- HfMn4Al in F-43m: TM N(E) within ~0.4 eV of EF 1.103 states/eV per atom, spin polarization around the Fermi energy 34.02 %, largest single-site spin moment (m_max) 0.605 μB
- Mg4PdAu2 in R-3m: r2SCAN N(E) within ~0.2 eV of EF 0.304 states/eV per atom
- (110) MgAgCuIn surface in F-43m, 6.9 Å thick film: r2SCAN nearest-neighbor distance averaged over all atoms 2.774 Å, film thickness t from the outermost nuclear positions 4.972 Å, shortest interatomic contact 2.700 Å
- La2PdGe2 in C2/m, Pt_Pd center, 1 out of 6: PBEsol substitution energy -0.42 eV
- AuCuGa2O4 in P-6m2, Ni_Cu center, 1 out of 4: HSE06 substitution energy 0.01 eV
- NbWS4 in R3m, neutral W-on-Nb antisite (site 2 of 2), 36-atom cell, from the pure elements: r2SCAN+D3(BJ) energy of formation 0.73 eV
- (100) Pt8Ge surface in I4/mmm, 12.4 Å thick film: SCAN+rVV10 (remark: doubtful: it includes the strain energy of another functional's geometry) surface formation energy 1.78 J/m²
- MgY3Ir2RhZn2 in Amm2: r2SCAN unit-cell edge length a 3.933 Å, lattice parameter b 12.41 Å, unit-cell parameter c 7.128 Å, mass density 8.679 g/cc, nearest-neighbor distance averaged over all atoms 2.722 Å, shortest interatomic contact 2.616 Å
- Sc2ZrNiCu2Al3 in Amm2, Zr_Cu× center, supercell size: 36 atoms: r2SCAN+rVV10+SOC N(E) within ~0.4 eV of EF 0.651 states/eV per atom
- Ge2BiSb3Te8 in Pm, 2D sheet, thickness 1 layer: r2SCAN+rVV10 nearest-neighbor distance averaged over all atoms 2.951 Å, separation of the outermost nuclei along the surface normal 11.16 Å, unit-cell edge length a 4.239 Å, lattice parameter b 7.347 Å
- GeSi3C3Sn in P3m1: r2SCAN unit-cell edge length a 3.380 Å, unit-cell parameter c 22.77 Å
- (101) IrIn2 surface in I4/mcm, 6.4 Å thick film: r2SCAN N(E) within ~0.2 eV of EF 0.470 states/eV per atom